First-principles data

## Be4 Nb1 Si1 [P-6m2]
DFT-r2SCAN results
calculated E_gap: 0.00 eV

## K2 Mn1 O2 [Ibam]
DFT-r2SCAN results
formation energy with respect to competing phases: 53 meV atom⁻¹

## thallium tin triiodide [R3c]
DFT-HSE06 results
calculated E_gap: 1.64 eV

## Eu1 Ge2 Ir4 [Cmmm]
DFT-r2SCAN results
density: 15.00 g/cm3
formation energy with respect to competing phases: 123 meV atom⁻¹
cohesive energy per atom: 5.92 eV atom⁻¹
N(E_F): 0.76 per eV per atom

## Li3 Mo2 N4 [R-3m]
DFT-r2SCAN results
volume per atom: 9.9 Å3/atom

## Cs1 Fe1 O8 S2 [P-3m1]
r2SCAN+U results
maximum magnetic moment on an individual atom: 4.08 Bohr magnetons
magnetization: 0.00 T
magnetic energy difference ΔE = E_other − E_FM (lowest-energy other order): -10 meV per magnetic atom

## Lu4Zn15 [C2/m]
DFT-r2SCAN results
bulk modulus B: 88 GPa

## C4 Hf1 Mo1 Re1 Sc1 [P3m1]
DFT-r2SCAN results
density: 10.45 g/cm3
formation energy with respect to competing phases: 44 meV atom⁻¹
cohesive energy per atom: 7.24 eV atom⁻¹
N(E_F): 0.06 per eV per atom